## the gas-phase reaction Al(C2H5)2(acac) → Al(CH3C(O)CHC(CH2)O)(C2H5) + C2H6, acac: acetylacetonate
transition-state theory on CCSD(T)//PBE0-D3(BJ) with Lindemann falloff results
remark: the same calculation in ωB97M-V missed its lab check on main-group rates
lg(k/s⁻¹) at 300 °C in 100 Pa of N2: -8.0

## W(CO)6 on amorphous SiO2 with 4.1 Si-CH3 groups/nm², molecularly adsorbed at 0.69 per nm²
r²SCAN+rVV10 results
remark: one small patch, and a learned potential made the glass
shortest non-bonded adsorbate O to surface Si distance: 3.50 Å

## hcp Ti(0001) interlayer of 2 atomic planes between fcc Cu(111) leads, layers named in order from the bottom, domain matching 4:3:4 in surface cells, strain within 0.4%, close-packed rows offset in azimuth by 30° then 30° relative to the preceding layer, one lead twinned relative to the other
DFT (r2SCAN) results
remark: an idealized interface; a lower structure may exist
layer spacing where the titanium meets the upper copper: 2.27 Å
minimum interatomic distance d(Ti–Cu) from the Ti to the upper Cu: 2.49 Å

## elemental ruthenium (Ru) (space group #225), Ta substituting for Ru at an intrinsic stacking fault (ISF) on (111)
RPBE on rescaled r²SCAN geometries (VASP) results
remark: not checked against measurements
segregation energy at the site closest to the fault plane (negative = bound): 0.205 eV
minimum segregation energy among sites near the fault, negative if attractive: -0.044 eV

## a-GaZnO (Ga:Zn = 1:5), O atom (bonded to 4 Zn; 3.24 Å from the defect) at interstitial H (charge -1; as H on metal; nearest metals Zn at 1.6 Å, Zn at 1.7 Å, Zn at 3.2 Å, Zn at 3.2 Å and Zn at 3.2 Å)
LAK on r²SCAN geometries results
remark: such values missed their lab check; a learned potential made the glass; usually not the lowest form at this charge
electric quadrupole coupling constant C_Q of the O-17 nucleus: -2.71 MHz

## clean β-Si3N4(0001) surface, surface Si atom (bonded to 4 N; 1.6 Å below the surface's top heavy atom; one of 9 alike)
r²SCAN on r²SCAN+rVV10 geometries results
remark: the surface is metastable, as it has a lower form
ground-state partial charge on Si from Bader analysis: 3.08 e
Q_Bader of Si (final state, incl. core-hole charge): 3.04 e

## the aqueous conversion of [Y(C2H5O7P2)(OH)(H2O)6]⁻ (dodecahedral, singlet, ligand bound by 1 phosphoryl O, protonated at alcohol O and phosphoryl O) to [Y(C2H5O7P2)(OH)(H2O)5]⁻ (square antiprismatic, singlet, ligand bound by 2 phosphoryl O, protonated at alcohol O and phosphoryl O), balanced by liquid water; ligand, in any protonation state: 1-hydroxyethane-1,1-diphosphonate
PBE0-D3(BJ)/SMD//B3LYP-D4 with no outer waters results
remark: not checked against measurements
standard Gibbs energy change (ΔG°, 25 °C): -8.7 kJ/mol

## Br atom elimination from CrBr3 upon gas-phase electron capture to leave the CrBr2⁻ anion
CCSD(T)//ωB97X-D3(BJ) results
remark: not checked against measurements; some of this molecule's thresholds have a large triples correction
thermochemical onset at 0 K: -0.44 eV

## an O vacancy near the interface of amorphous HfO2 on monolayer WSe2, 4.2 Å into the amorphous HfO2 from interface 2, at a site bonded to 3 Hf
HISS results
remark: one site in one model; shallow levels aren't counted; a nearby site is lower; a lower state of another sort isn't counted; a lower structure may be missing
most stable charge state from VBM to CBM of ML WSe2: 2 e

## Mo(CO)6* dissociation to Mo(CO)5* + CO* on CO-precovered Mo(110) (9.1 CO nm⁻²), 1.75 nm² of surface per periodic cell
harmonic transition-state theory on rev-vdW-DF2 results
remark: this method missed its lab check on clean surfaces' barriers; may be too fast, as any rise to the separated fragments isn't counted
log10 kf(200 °C) in s⁻¹: 5.5
log10 kf(300 °C) in s⁻¹: 6.9
log10 kf(400 °C) in s⁻¹: 7.9
log10 of the reactive sticking probability at 300 °C, assuming no blocking by the layer: 0.0

## amorphous phase of In-Ga-Zn-O with 2:1:1 cation stoichiometry, O atom (bonded to 3 In; 2.94 Å from the defect) at an O vacancy holding two H (charge +2; as one H on metal and a hydroxyl; the missing O was bonded to 3 In; nearest metals In at 1.9 Å, In at 2.1 Å, In at 2.3 Å, In at 3.1 Å and Ga at 3.3 Å)
HSE06 on r²SCAN geometries results
remark: such values missed their lab check; a learned potential made the glass
electric quadrupole coupling constant C_Q of the O-17 nucleus: 5.64 MHz

## Pt(MeCp)Me3 adsorbed on Si0.5Ge0.5(100)-(2×1), with one Cl on each dimer atom, molecularly adsorbed at 0.82 per nm²
RPBE-D3//r²SCAN+rVV10 results
remark: not checked against measurements; one random arrangement of the alloy
E_ads (negative for stable adsorption): -0.49 eV